monoclinic HfO2 (space group P21/c), Mg on Hf's site next to Ta on Hf's site, charge 0, spin 1/2, about C1 symmetry, nucleus: Ta with 7 O at 1.88 to 2.27 Å, part of the defect, 3.72 Å from the atom with the most spin by DD-PBE0 on HSE06 geometries (remark: this charge is never the stable one) → N↑ − N↓ in the atom's Voronoi cell -0.001 electrons
4H-SiC (space group P63mc), Be on Si's site next to N on C's site, 4H polytype, charge 0, spin 1/2, on the hexagonal site of C and the hexagonal site of Si, about Cs symmetry, nucleus: C with 3 Si at 1.86 Å, with the most spin by r²SCAN on HSE06 geometries → N↑ − N↓ in the atom's Voronoi cell 0.482 electrons